Calculated properties

gaseous PtCl2(cod), name: dichloro(1,5-cyclooctadiene)platinum; binary-encounter-Bethe (BEB) theory on Hartree-Fock orbitals with an ωB97M-V threshold (remark: not checked against measurements); peak total electron-impact ionisation cross-section: 29.9 Å²; electron kinetic energy at the ionisation cross-section peak (E_peak): 75 eV
gaseous C6H5Br, name: bromobenzene; binary-encounter-Bethe (BEB) theory on Hartree-Fock orbitals with an ωB97M-V threshold (remark: this method missed its lab check); peak total electron-impact ionisation cross-section: 15.9 Å²
gaseous PO2H, name: hydridodioxophosphorus; binary-encounter-Bethe (BEB) theory on G0W0 levels//ωB97X-D3(BJ) (remark: this method missed its lab check); peak total electron-impact ionisation cross-section: 6.01 Å²
gaseous SiH2ClBr, name: bromochlorosilane; binary-encounter-Bethe (BEB) theory on Hartree-Fock orbitals with an ωB97M-V threshold (remark: this method missed its lab check); peak total electron-impact ionisation cross-section: 10.7 Å²
gaseous TeO2Br2, name: dibromodioxotellurium; binary-encounter-Bethe (BEB) theory on Hartree-Fock orbitals with an ωB97M-V threshold (remark: this method missed its lab check); peak total electron-impact ionisation cross-section: 12.7 Å²
gaseous BMe2Cl, name: chlorodimethylborane; binary-encounter-Bethe (BEB) theory on G0W0 levels//ωB97X-D3(BJ) (remark: this method missed its lab check); peak total electron-impact ionisation cross-section: 11.6 Å²
gaseous MoF2Cl4, name: tetrachlorodifluoromolybdenum; binary-encounter-Bethe (BEB) theory on G0W0 levels//ωB97X-D3(BJ) (remark: not checked against measurements); peak total electron-impact ionisation cross-section: 20.0 Å²; electron kinetic energy at the ionisation cross-section peak (E_peak): 78 eV
gaseous SnClBr3, name: tribromochlorotin; binary-encounter-Bethe (BEB) theory on Hartree-Fock orbitals with an ωB97M-V threshold (remark: this method missed its lab check); peak total electron-impact ionisation cross-section: 17.2 Å²
gaseous WOCl4, name: tetrachlorooxotungsten; binary-encounter-Bethe (BEB) theory on G0W0 levels//ωB97X-D3(BJ) (remark: not checked against measurements); peak total electron-impact ionisation cross-section: 19.0 Å²; electron kinetic energy at the ionisation cross-section peak (E_peak): 73 eV
gaseous GeH(NH2), name: amidohydridogermanium; binary-encounter-Bethe (BEB) theory on G0W0 levels//ωB97X-D3(BJ) (remark: this method missed its lab check); peak total electron-impact ionisation cross-section: 7.24 Å²
gaseous MnEt(CO)4, name: tetracarbonyl(ethyl)manganese; binary-encounter-Bethe (BEB) theory on Hartree-Fock orbitals with an ωB97M-V threshold (remark: not checked against measurements; its ionization threshold is unsure); peak total electron-impact ionisation cross-section: 18.7 Å²; electron kinetic energy at the ionisation cross-section peak (E_peak): 94 eV
gaseous (CF3)2C=CH2, name: hexafluoroisobutene; binary-encounter-Bethe (BEB) theory on G0W0 levels//ωB97X-D3(BJ) (remark: this method missed its lab check); peak total electron-impact ionisation cross-section: 13.7 Å²
gaseous SiI(NMe2)3, name: tris(dimethylamino)iodosilane; binary-encounter-Bethe (BEB) theory on G0W0 levels//ωB97X-D3(BJ) (remark: this method missed its lab check); peak total electron-impact ionisation cross-section: 34.6 Å²
gaseous IF5, name: iodine pentafluoride; binary-encounter-Bethe (BEB) theory on G0W0 levels//ωB97X-D3(BJ) (remark: this method missed its lab check); peak total electron-impact ionisation cross-section: 9.53 Å²
gaseous CH3Br, name: bromomethane; binary-encounter-Bethe (BEB) theory on G0W0 levels//ωB97X-D3(BJ) (remark: this method missed its lab check); peak total electron-impact ionisation cross-section: 7.55 Å²
gaseous SiF2(OH), name: difluoro(hydroxo)silicon; binary-encounter-Bethe (BEB) theory on Hartree-Fock orbitals with an ωB97M-V threshold (remark: this method missed its lab check); peak total electron-impact ionisation cross-section: 5.85 Å²
gaseous SiH2(NsBu2), name: (di-sec-butylamido)dihydridosilicon; binary-encounter-Bethe (BEB) theory on G0W0 levels//ωB97X-D3(BJ) (remark: this method missed its lab check); peak total electron-impact ionisation cross-section: 30.2 Å²
gaseous Ge(NHMe)4, name: tetrakis(methylamino)germane; binary-encounter-Bethe (BEB) theory on Hartree-Fock orbitals with an ωB97M-V threshold (remark: this method missed its lab check); peak total electron-impact ionisation cross-section: 24.0 Å²
gaseous SbF4, name: antimony tetrafluoride; binary-encounter-Bethe (BEB) theory on Hartree-Fock orbitals with an ωB97M-V threshold (remark: this method missed its lab check); peak total electron-impact ionisation cross-section: 6.65 Å²
gaseous BCl3, name: boron trichloride; binary-encounter-Bethe (BEB) theory on G0W0 levels//ωB97X-D3(BJ) (remark: this method missed its lab check); peak total electron-impact ionisation cross-section: 11.4 Å²
gaseous Sn(dmae)2, name: bis(2-dimethylaminoethoxo)tin; binary-encounter-Bethe (BEB) theory on G0W0 levels//ωB97X-D3(BJ) (remark: this method missed its lab check); peak total electron-impact ionisation cross-section: 37.0 Å²
gaseous GeHEt3, name: triethylgermane; binary-encounter-Bethe (BEB) theory on Hartree-Fock orbitals with an ωB97M-V threshold (remark: this method missed its lab check); peak total electron-impact ionisation cross-section: 20.7 Å²
gaseous SiH3(StBu), name: (tert-butanethiolato)silane; binary-encounter-Bethe (BEB) theory on G0W0 levels//ωB97X-D3(BJ) (remark: this method missed its lab check); peak total electron-impact ionisation cross-section: 20.2 Å²
gaseous WHCl3, name: trichlorohydridotungsten; binary-encounter-Bethe (BEB) theory on G0W0 levels//ωB97X-D3(BJ) (remark: not checked against measurements); peak total electron-impact ionisation cross-section: 15.8 Å²; electron kinetic energy at the ionisation cross-section peak (E_peak): 68 eV